Calculated properties

Task: estimate the DFT (r2SCAN) result for an O atom (bonded to 1 In and 2 Ga at 1.85 to 2.11 Å) in a-InGaO (In:Ga = 1:1) (pristine structure from quench run 8) (remark: such values missed their lab check; a learned potential made the glass).
Answer: ¹⁷O C_Q 6.24 MHz and EFG asymmetry parameter η 0.33

Q: What does r²SCAN+rVV10 give for the band of the C-O stretch of CO bonded to Ni and Rh (2 modes per cell) at the reacting site after the step Ni(CO)4 → Ni(CO)3* + CO* on bare Rh(111) surface (supercell cross-section 1.0 nm²) (remark: the product may have lower forms)?
A: The mean bond distance of the stretching bonds is 1.167 Å and the Cartesian harmonic force constant k coupling the two atoms along their bond is 86.8 eV/Å².

Task: estimate the rev-vdW-DF2 result for the band of the Mo-O stretch of O bonded to Ga and Mo (one mode per cell) at the reacting site after the step MoO2Cl2 → MoO2Cl* + Cl* on bare GaN(10-10) (1.0 nm² cell) (remark: not checked against measurements; the product may have lower forms).
Answer: IR band intensity per simulation cell (electric field along the surface normal) 1.5 km/mol

Task: estimate the r²SCAN+rVV10//rev-vdW-DF2 result for the elementary step SiH2Cl2* → SiHCl2* + H* on the Si termination of TaSi2(10-12) at 15.7 nm⁻² F precoverage (cell cross-section 1.53 nm^2) (remark: the same calculation in rev-vdW-DF2 missed its lab check on clean surfaces' barriers; the layer has a lower arrangement that the search missed; the surface itself rearranges; counts from the reactant's rearranged layer; the search may have missed a lower arrangement of the layer; may include a further rebuilding of the surface).
Answer: ETS relative to the gas-phase reactant 1.42 eV

Q: What does DFT (r2SCAN) give for the In–vacancy complex (In_Zn–V_Zn) in ZnO (lowest-energy structure taken separately for each charge) (remark: not checked against measurements)?
A: The relaxation volume (charge state -1, electron reservoir at the VBM) is 3.1 Å^3, the V_rel (q = -1, EF = CBM) is 1.5 Å^3, the strain derivative of the defect formation energy, dE_f/dε, for biaxial tension in the (001) plane, q = -1, EF at the VBM is -130 meV/% and the dE^f/dε under [100] uniaxial tension, charge state -1, EF = EV is -34 meV/%.

Q: What does rev-vdW-DF2//r²SCAN+rVV10 give for CO adsorbed on As-S dimer-terminated GaAs(100)-(2×2) (molecularly adsorbed at 0.78 per nm²) (remark: not checked against measurements; a bond of the surface opens)?
A: The adsorption energy, negative when adsorption is favourable is -0.23 eV.

Q: What does DD-r²SCAN give for a substitutional Mo atom in Ge (lowest-energy structure taken separately for each charge)?
A: The isotropic elastic dipole in charge state 0 (positive for lattice expansion) is 2.4 eV.

Q: What does ωB97M-V/C-PCM//B3LYP-D4 give for Si–C bond breaking by HF2⁻ ions in aqueous solution for SiF3–CH2OH, a cluster model of an unexposed or plasma-treated low-k dielectric film (with 3 extra explicit water molecules and 1 M etchant, via an associative route) (remark: this method missed its lab check)?
A: The G(reactant complex) − G(separated reactants) at 25 °C is 26.0 kJ mol⁻¹, the Gibbs free energy of the first intermediate (adduct) relative to the separated reactants at 25 °C is -19.7 kJ mol⁻¹, the relative Gibbs energy of TS2 (Si-F formation and H transfer, 25 °C, separated reactants = 0) is 3.3 kJ mol⁻¹, the G(INT2, adduct) − G(separated reactants) at 25 °C is 1.4 kJ mol⁻¹, the ΔG_TS3 (relative to separated reactants, Si-C breaking, H transfer, T = 25 °C) is 87.2 kJ mol⁻¹ and the relative free energy of the product complex (PC) at 25 °C, with the sum of the isolated reactants set to zero is -132.6 kJ mol⁻¹.

Q: What does hybrid DFT (HSE06) give for Zn on Al's site near the interface of amorphous Al2O3 on amorphous InGaZnO4 (2.0 Å into the amorphous Al2O3 from interface 2, at a site bonded to 4 O) (remark: one site in one model; this method missed its lab check)?
A: The isotropic O-17 hyperfine coupling constant of the atom with the largest spin density, charge state 0 is -48.4 MHz.

Task: estimate the DFT-PBEsol result for polar orthorhombic (Pca21) ZrO2 with Ba on 3.12% of the cation sites and Mo on 3.12% of the cation sites (stress-free, one quasi-random Zr30BaMoO64 cell, single domain, axis 1 the long one and 3 along the polarization as counted from fluorite) (remark: not checked against measurements).
Answer: elastic constant C44 75 GPa, elastic constant C55 72 GPa and elastic constant C66 106 GPa

Q: What does r²SCAN+rVV10//rev-vdW-DF2 give for Si2Cl6 adsorbed on the Si-terminated (111) face of C54-type TiSi2 after preadsorption of 8.8 Cl atoms per nm² (cell cross-section 1.36 nm^2) (remark: the same calculation in rev-vdW-DF2 missed its lab check on clean surfaces; the surface itself rearranges; the layer rearranges into a lower form than its reference; the layer has a lower arrangement that the search missed; the search may have missed a lower arrangement of the layer; may include a further rebuilding of the surface)?
A: The surface binding energy of the adsorbate, Eb (negative if bound) is -0.49 eV and the coverage-induced change in adsorption energy from the clean surface (positive if weaker) is 0.01 eV.

Task: estimate the rev-vdW-DF2//r²SCAN+rVV10 result for the reaction Mg* + Cl* + CH3SH(g) → Mg(SCH3)* + HCl(g) at a top Mg atom (originally bonded to 5 Cl) on MgCl2(10-14) (1.56 nm^2 surface supercell) (remark: not checked against measurements).
Answer: energy of reaction for ligand uptake 0.60 eV